Calculations on an O atom (bonded to 2 In and 1 Zn at 1.91 to 2.11 Å) in amorphous In-Ga-Zn oxide (In:Ga:Zn = 10:1:1) (defect-free, quenched sample 5) with r2SCAN meta-GGA (remark: such values missed their lab check; a learned potential made the glass) yield a C_Q(¹⁷O) of 4.22 MHz and a η (EFG) of 0.11.

With DD-RSH-CAM, we obtain for lead incorporated on the gallium sublattice (PbGa) in luzonite Ga₀.₇₅Al₀.₂₅As (space group P4̄3m, no. 215) (ordered phase of the alloy) (remark: this method missed its lab check on levels) an E_ZPL (hole capture, initial charge 0) of 1.43 eV, a relaxation energy for hole capture in charge state 0 of 0.16 eV, a ⟨ħω⟩ (h⁺ capture, initial q = 0) of 28 meV, a lower bound on the Huang–Rhys factor S for hole capture in charge state 0 of 5.7, a crossing-point barrier for nonradiative multiphonon hole capture by the center in charge state 0 of 2.56 eV and an emission peak energy for radiative hole capture in charge state 0 of 1.27 eV.

Calculations on Sn on In's site next to interstitial H in zinc-blende InP (space group F-43m) (charge 0, C3v symmetry) with PBEsol at r2SCAN's lattice yield a H–P bond length at the defect (64-site supercell, single k-point) of 1.467 Å.

With binary-encounter-Bethe (BEB) theory on G0W0 levels//ωB97X-D3(BJ), we obtain for gaseous InMe2I (name: iododimethylindium) (remark: not checked against measurements) an electron-impact TICS at 10 eV of 0.363 Å², an electron-impact TICS at 12 eV of 1.87 Å², an electron-impact TICS at 15 eV of 4.20 Å², an electron-impact TICS at 20 eV of 8.08 Å², an electron-impact TICS at 30 eV of 12.9 Å² and an electron-impact TICS at 50 eV of 16.3 Å².